Calculated properties

| Compound | Space group | Case | Method | Remark | Smallest-magnitude principal value of the ²⁹Si hyperfine tensor [MHz] | ²⁹Si principal hyperfine coupling constant (intermediate in magnitude) [MHz] | Largest-magnitude principal component of A(²⁹Si) [MHz] |
|---|---|---|---|---|---|---|---|
| silicon-I | - | (Cu_i–Zn_Si) defect complex, charge 0, spin 1/2, about Cs symmetry, nucleus: Si with 4 Si at 2.35 to 2.36 Å, 3.86 Å from the atom with the most spin, mean of 2 alike | HSE06 hybrid DFT | the isotropic part lacks core polarization | -6.04 | -6.15 | -17.6 |
| quartz (silica) | P3221 | (B_Si–As_Si) defect complex, charge +1, spin 1/2, about C1 symmetry, nucleus: Si with 4 O at 1.59 to 1.70 Å, 1.7 Å from the atom with the most spin | HSE06 hybrid DFT | HSE06, which gave the structure, may spread the hole too far; the isotropic part lacks core polarization | 17.3 | 19.3 | 19.4 |
| β-silicon nitride | - | Fe_i center, charge 0, spin 1, about S6 symmetry, nucleus: Si with 4 N at 1.73 to 1.74 Å, 3.46 Å from the atom with the most spin, mean of 6 alike | HSE06 hybrid DFT | the isotropic part lacks core polarization | 2.95 | 4.27 | 4.44 |
| 4H-SiC | P63mc | B on C's site next to interstitial F, 4H polytype, charge +1, spin 1/2, on the quasi-cubic site of C, about Cs symmetry, nucleus: Si with 3 C at 1.87 to 1.90 Å and 1 B at 1.92 Å, 1.92 Å from the atom with the most spin, mean of 2 alike | HSE06 hybrid DFT | the isotropic part lacks core polarization | 6.21 | 14.9 | 16.2 |